{"compound": "Ti2Si3C5", "space_group": "P3m1, No. 156", "system": "Ta_Ti (site 2 of 2), on 1 of 6 sublattice sites", "method": "DFT (PBEsol)", "net spin magnetisation per cell [μB]": 1, "max. atomic spin moment m_s [μB]": 0.149}
{"compound": "ordered ZnS0.6Se0.4", "space_group": "Cm, No. 8", "system": "neutral V_Zn (site 4 of 5), calculated in a cell of 30 atoms", "method": "r2SCAN meta-GGA", "remark": "doubtful: the moment doesn't fit the electron count, so bands are partly filled on this k-mesh", "net spin magnetisation per cell [μB]": 0.688, "max. atomic spin moment m_s [μB]": 0.121}
{"compound": "LaYAl2O6", "space_group": "Imm2, No. 44", "system": "Cd_Al, on 1 of 8 sublattice sites", "method": "DFT (PBE)", "net spin magnetisation per cell [μB]": 1, "max. atomic spin moment m_s [μB]": 0.102}
{"compound": "Mg2TiSiO6", "space_group": "R3, No. 146", "system": "neutral V_Ti, calculated in a cell of 40 atoms", "method": "mBJ", "net spin magnetisation per cell [μB]": 4, "max. atomic spin moment m_s [μB]": 0.731}
{"compound": "K2MgH4", "space_group": "I4/mmm, No. 139", "system": "Eu_K, doped at 1 in 18, biaxially strained by +3.6% in the (001) plane", "method": "DFT (PBEsol)", "remark": "doubtful", "net spin magnetisation per cell [μB]": 7.376, "max. atomic spin moment m_s [μB]": 6.614}
{"compound": "Mg2AlN2I", "space_group": "I-4m2", "system": "Co substituting for Mg (4-fold site), 1 in 10", "method": "DFT (PBEsol)", "net spin magnetisation per cell [μB]": 3, "max. atomic spin moment m_s [μB]": 2.292}
{"compound": "ordered In0.5Ga0.5P0.5Sb0.5", "space_group": "R3m, No. 160", "system": "neutral V_Ga, biaxial ε_∥ = -0.75%, (0001) plane in the ordered lattice's basis, cell size 28 atoms", "method": "DFT (PBEsol)", "remark": "doubtful", "net spin magnetisation per cell [μB]": 0.187, "max. atomic spin moment m_s [μB]": 0.020}
{"compound": "Cd6SSe5", "space_group": "Cm", "system": "neutral Cd vacancy (site 4 of 6), 24-atom cell", "method": "DFT-LDA", "remark": "doubtful", "net spin magnetisation per cell [μB]": 0.262, "max. atomic spin moment m_s [μB]": 0.069}
{"compound": "4H-ZnS", "system": "In_Zn (site 2 of 2), 25% In doping", "method": "r2SCAN meta-GGA", "remark": "doubtful: the moment doesn't fit the electron count, so bands are partly filled on this k-mesh", "net spin magnetisation per cell [μB]": 0.840, "max. atomic spin moment m_s [μB]": 0.153}
{"compound": "behierite (BTaO4)", "system": "Si_B, on 1 of 6 sublattice sites", "method": "DFT (PBE)", "remark": "doubtful", "net spin magnetisation per cell [μB]": 0.074, "max. atomic spin moment m_s [μB]": 0.045}
{"compound": "ordered Sn0.5Si0.5O2", "space_group": "Cmmm, No. 65", "system": "Bi_Sn, on 1 of 4 sublattice sites", "method": "WC", "remark": "doubtful", "net spin magnetisation per cell [μB]": 0.260, "max. atomic spin moment m_s [μB]": 0.056}
{"compound": "ordered Sn0.5Ge1.5SiN4", "space_group": "Pm, No. 6", "system": "Ga_Si (site 1 of 2), on 1 of 4 sublattice sites", "method": "DFT (PBEsol)", "remark": "doubtful: the moment doesn't fit the electron count, so bands are partly filled on this k-mesh", "net spin magnetisation per cell [μB]": 0.632, "max. atomic spin moment m_s [μB]": 0.164}
{"compound": "CrSiTe3", "space_group": "R-3, No. 148", "system": "Bi_Si, on 1 of 6 sublattice sites", "method": "PBE+D3(BJ)", "remark": "doubtful: the moment doesn't fit the electron count, so bands are partly filled on this k-mesh", "net spin magnetisation per cell [μB]": 17.88, "max. atomic spin moment m_s [μB]": 2.845}
{"compound": "dolomite-type BaB2TiO6", "space_group": "R-3", "system": "Sb substituting for Ti, 1 in 4", "method": "PBE+U", "net spin magnetisation per cell [μB]": 0.999, "max. atomic spin moment m_s [μB]": 0.271}
{"compound": "2H β-GaSe", "system": "neutral Ga_Se, calculated in a cell of 32 atoms", "method": "DFT-LDA", "remark": "doubtful: the moment doesn't fit the electron count, so bands are partly filled on this k-mesh", "net spin magnetisation per cell [μB]": 0.762, "max. atomic spin moment m_s [μB]": 0.230}
{"compound": "NaO", "space_group": "P-62m, No. 189", "system": "neutral V_Na (site 1 of 2), calculated in a cell of 36 atoms", "method": "RPBE", "net spin magnetisation per cell [μB]": 1, "max. atomic spin moment m_s [μB]": 0.158}
{"compound": "ScPb2NbO6", "space_group": "Amm2, No. 38", "system": "neutral Nb_i, calculated in a cell of 30 atoms", "method": "DFT (PBEsol)", "remark": "doubtful: the moment doesn't fit the electron count, so bands are partly filled on this k-mesh", "net spin magnetisation per cell [μB]": 0.875, "max. atomic spin moment m_s [μB]": 0.635}
{"compound": "Zn6S2SeTe3", "space_group": "P3m1, No. 156", "system": "neutral V_Zn (site 3 of 6), calculated in a cell of 36 atoms", "method": "DFT (PBEsol)", "remark": "doubtful: the moment doesn't fit the electron count, so bands are partly filled on this k-mesh", "net spin magnetisation per cell [μB]": 0.505, "max. atomic spin moment m_s [μB]": 0.030}
{"compound": "Y2O3", "space_group": "P6/mmm", "system": "neutral O vacancy, 30-atom cell", "method": "DFT (PBEsol)", "remark": "doubtful: the moment doesn't fit the electron count, so bands are partly filled on this k-mesh", "net spin magnetisation per cell [μB]": 0.592, "max. atomic spin moment m_s [μB]": 0.079}
{"compound": "ordered Ge0.0625Si0.9375", "space_group": "Amm2, No. 38", "system": "In_Si (site 4 of 8), on 1 of 30 sublattice sites", "method": "DFT (PBE)", "remark": "doubtful", "net spin magnetisation per cell [μB]": 0.000, "max. atomic spin moment m_s [μB]": 0.000}
{"compound": "Bi2InSbS2Te4", "system": "Mg substituting for Bi (site 2 of 2) in a sheet, 1 in 4", "method": "r2SCAN+rVV10", "remark": "doubtful", "net spin magnetisation per cell [μB]": 0.925}
{"compound": "Hf3Si3N8", "space_group": "R3, No. 146", "system": "neutral V_Si, calculated in a cell of 28 atoms", "method": "WC", "net spin magnetisation per cell [μB]": 2, "max. atomic spin moment m_s [μB]": 0.487}
{"compound": "orthorhombic LaScO3", "system": "neutral V_La, calculated in a cell of 40 atoms", "method": "DFT (PBEsol)", "net spin magnetisation per cell [μB]": 3, "max. atomic spin moment m_s [μB]": 0.335}
{"compound": "thortveitite (Sc2Si2O7)", "space_group": "C2/m, No. 12", "system": "Mg_Sc, 25% Mg doping", "method": "DFT-LDA", "net spin magnetisation per cell [μB]": 0.977, "max. atomic spin moment m_s [μB]": 0.115}
{"compound": "Mn2V2O7", "space_group": "C2/m, No. 12", "system": "neutral Vac_Mn, calculated in a cell of 33 atoms", "method": "LDA+U", "net spin magnetisation per cell [μB]": 23, "max. atomic spin moment m_s [μB]": 4.350}
{"compound": "Ta3SbO10", "space_group": "Pm, No. 6", "system": "Ti_Ta (site 3 of 3), on 1 of 6 sublattice sites", "method": "DFT (PBEsol)", "net spin magnetisation per cell [μB]": 1, "max. atomic spin moment m_s [μB]": 0.212}
{"compound": "Cs3BiSbBr9", "space_group": "P3m1, No. 156", "system": "neutral Cs_i, calculated in a cell of 28 atoms", "method": "DFT-LDA", "remark": "doubtful: the moment doesn't fit the electron count, so bands are partly filled on this k-mesh", "net spin magnetisation per cell [μB]": 0.743, "max. atomic spin moment m_s [μB]": 0.085}
{"compound": "perovskite KMgF3", "space_group": "Pm-3m", "system": "Hg substituting for K, 1 in 7", "method": "BLYP", "net spin magnetisation per cell [μB]": 0.999, "max. atomic spin moment m_s [μB]": 0.506}
{"compound": "Cs2Rb2Cl3Br", "space_group": "Pmm2", "system": "neutral Cs vacancy (site 2 of 2), under +0.8% of biaxial strain in the (100) plane ({110} on the underlying tetragonal axes), 32-atom cell", "method": "DFT (PBE)", "net spin magnetisation per cell [μB]": 0.941, "max. atomic spin moment m_s [μB]": 0.120}
{"compound": "WMo3S3Se5", "space_group": "P3m1", "system": "As substituting for Se (site 3 of 5), 20% As", "method": "DFT (PBEsol)", "remark": "doubtful", "net spin magnetisation per cell [μB]": 0.425, "max. atomic spin moment m_s [μB]": 0.168}
{"compound": "TiSiO4", "space_group": "F-43m", "system": "In substituting for Ti, 1 in 4", "method": "DFT (PBE)", "net spin magnetisation per cell [μB]": 1, "max. atomic spin moment m_s [μB]": 0.133}
{"compound": "Na2LiGaAs2", "space_group": "Cmce, No. 64", "system": "Sn_As (site 1 of 2), on 1 of 8 sublattice sites", "method": "mBJ", "net spin magnetisation per cell [μB]": 1, "max. atomic spin moment m_s [μB]": 0.426}